{"formula": "zinc telluride", "sg": "F4̄3m, No. 216", "case": "90-degree Shockley partial, Burgers vector 1/6⟨112⟩, line along ⟨110⟩, glide plane (111), core structure: glide set, unreconstructed, dipole array with cores 20 Å apart", "xc": "HSE06 on r²SCAN geometries", "remark": "not checked against measurements", "average line energy of the Te- and Zn-terminated dislocation cores, sum of core, elastic strain and fault terms [eV/Å]": 0.443}